Crystal & Space group & Case & Theory & D(E) averaged from about 0.4 eV below to about 0.4 eV above E_F [states/eV per atom] \\
\hline
L12 Co3Ta & Pm-3m, #221 & substitutional Mo on the Ta site, substitution level 1/8 & r²SCAN & 0.789 \\